Calculated properties

Task: estimate the r2SCAN+rVV10 result for orthorhombic Al2ScYN4 (Pmm2) (-3% uniaxial strain along [100]).
Answer: calculated E_g 1.11 eV

Q: What does DFT-PBEsol give for tetragonal TiPbO3 (+2% biaxial strain in the (001) plane)?
A: The average high-frequency dielectric constant is 7.523 and the zero-frequency electronic refractive index (directional average) is 2.743.
As measured, unstrained TiPbO3 (P4mm) has an electronic permittivity of 6.25. As measured, unstrained TiPbO3 (tetragonal, P4mm) has a refractive index of 2.75 (at 589 nm).

Task: estimate the DFT-PBE result for trigonal TiSiC2 (P3m1).
Answer: average volume per atom 11.8 Å3/atom

Q: What does SevenNet-0 (machine-learned potential) give for cubic Mo3TaC4 (Pm-3m)?
A: The formation energy from the elements is -0.10 eV per atom.

Task: estimate the DFT-HSE06 result for Ga3Al2P5 (R3m).
Answer: calculated E_g 2.17 eV

Q: What does DFT-PBE give for trigonal ordered Hg2SnS2.5Te0.5 (P3m1) (at 1 GPa)?
A: The density of states N(E) averaged over approximately E_F ± 0.4 eV is 0.258 states/eV per atom.

Q: What does DFT-PBE give for GeSi2N4 (Pm) (+4.5% shear strain between [010] and [100])?
A: The CBM effective mass is 0.41 m0.

Task: estimate the MACE-MPA-0 (machine-learned potential) result for monoclinic Sn4Ni3Au (C2/m).
Answer: bulk modulus B 93 GPa

Q: What does DFT (LDA) give for Pd (+0.5% uniaxial strain along [111])?
A: The density of states N(E) averaged over approximately E_F ± 0.2 eV is 2.148 states/eV per atom and the average band velocity magnitude at E_F is 2.972 10⁵ m/s.

Q: What does DFT-PBE give for trigonal Cd2MgO3 (P-3m1) (+2% biaxial strain in the (0001) plane, other dimensions held)?
A: The lowest optical phonon frequency at Γ (imaginary shown as negative) is 84.38 1/cm.

Q: What does DFT-r2SCAN give for orthorhombic FePI (Pmn21) (on the lattice of FeAsI)?
A: The calculated E_g is 0.67 eV.

Task: estimate the PET-MAD-S 1.6 (machine-learned potential) result for tetragonal MoB (+2% uniaxial strain along [110], other dimensions held).
Answer: E_strain 6.291 meV per atom and stress along the uniaxial loading direction (positive for tension) 9.616 GPa

Q: What does PET-MAD-S 1.6 (machine-learned potential) give for monoclinic CsGeFI2 (Pm) (remark: without LO-TO splitting)?
A: The highest Γ-point phonon frequency is 539 1/cm.

Task: estimate the SCAN result for tetragonal ordered Hf0.5Ti0.5O2 (I-4m2) (+1.5% biaxial strain in the (110) plane).
Answer: calculated smallest direct gap 2.905 eV

Task: estimate the vdW-DF2 result for trigonal NiCoAs2 (P-3m1) (-2.4% uniaxial strain along [11-20]) (remark: without LO-TO splitting).
Answer: highest Γ-point phonon frequency 202 1/cm

Task: estimate the TPSS result for monoclinic Fe2PAsSe6 (Cm).
Answer: density of states N(E) averaged over approximately E_F ± 0.2 eV 0.618 states/eV per atom

Task: estimate the DFT-PBE result for YCo4Ni (P-6m2).
Answer: magnetization M 0.98 μ_B/atom

Task: estimate the revPBE result for CuCd4As3 (P-6m2).
Answer: density of states N(E) averaged over approximately E_F ± 0.2 eV 0.333 states/eV per atom

Q: What does PET-OMat-S (machine-learned potential) give for Mn2Fe5CoB4 (Pm)?
A: The formation energy from the elements is -0.31 eV per atom.

Q: What does DFT (LDA) give for monoclinic ordered Hf0.75Zr0.25O2 (C2/m)?
A: The hole conductivity effective mass (directional harmonic mean) is 1.880 m0.

Q: What does DFT-PBE give for cubic TlSr (Pm-3m)?
A: The bulk modulus B is 25 GPa.

Task: estimate the DFT-PBE result for tetragonal ordered Sn0.125Ge0.125Si0.75 (P-42m) (at 0.5 GPa).
Answer: average volume per atom 22.4 Å3/atom

Task: estimate the DFT-PBE result for trigonal Al2Hf4CN (P-3m1) (-0.8% biaxial strain in the (0001) plane).
Answer: lattice constant a 3.216 Å, c-axis lattice parameter 14.40 Å, ρ 10.22 g cm⁻³, average nearest-neighbour interatomic distance 2.428 Å, minimum first-shell distance around Al 2.960 Å and longest Al–neighbour distance in the first coordination sphere 3.216 Å

Task: estimate the DFT (LDA) result for In5Sb4Bi (Cm).
Answer: average volume per atom 34.3 Å3/atom

Task: estimate the DFT (LDA) result for monoclinic SnPbCs4Se6 (Cm) (+1% biaxial strain in the (001) plane).
Answer: calculated smallest direct gap 0.828 eV

Q: What does rVV10 give for hexagonal WSe2 (P63/mmc) (on the lattice of HfSe2)?
A: The lowest optical phonon frequency at Γ (imaginary shown as negative) is 13.66 1/cm.

Task: estimate the DFT-r2SCAN result for tetragonal ScCsRb2F6 (I4/m) (+2.4% biaxial strain in the (110) plane).
Answer: E_strain 3.839 meV per atom and half-trace of the in-plane stress tensor (compression negative) 1.412 GPa

Q: What does HSEsol give for olivine MnLiPO4 (remark: not the ground state)?
A: The calculated E_g is 4.62 eV.

Task: estimate the rev-vdW-DF2 result for TiZrTe4 (P2/m) (-1.2% uniaxial strain along [010]).
Answer: longest Ti–neighbour distance in the first coordination sphere 2.811 Å and mean ε_trans 0.286 %

Task: estimate the MACE-MPA-0 (machine-learned potential) result for a nanosheet of ordered InSe0.5S0.5 (+2% uniaxial strain in its plane, at right angles to a shortest lattice vector).
Answer: lowest optical phonon frequency at Γ (imaginary shown as negative) 41.85 1/cm

Q: What does LAK give for tetragonal PdCoGe (P4/nmm) (remark: doubtful: it includes the strain energy of another functional's geometry)?
A: The formation energy from the elements is -0.09 eV per atom.

Task: estimate the DFT-PBE result for Au4PbSnP4 (Amm2) (-2.25% biaxial strain in the (001) plane, other dimensions held) (remark: doubtful).
Answer: Fermi-level density of states 0.321 states/eV per atom